DFT results

- Mg3Sc4Ru [P4/mmm]: r2SCAN formation energy -0.24 eV per atom
- MnAs₂F₁₂ [P-1], 2D sheet, 1L nanosheet: r2SCAN magnetic moment per atom 0.33 μB/atom